DFT results

Formula; System; Method; Nearest-neighbour Mn–C distance, charge state +2 [Å]; Nearest-neighbour Mn–C distance, charge state 0 [Å]; Nearest-neighbour Mn–C distance, charge state -1 [Å]
4H-silicon carbide; interstitial manganese (Mn_i); DD-RSH-CAM; 2.03; 1.94; 1.95